[PBEsol] Al (No. 225), bromine atoms randomly occupying aluminum lattice sites, 2.9 per 100 lattice sites (remark: many defects may have changed form on relaxing): smallest nearest-neighbour separation between bromine atoms = 2.95 Å, d_min(Br–Al) = 2.49 Å, smallest nearest-neighbour separation between aluminum atoms = 2.59 Å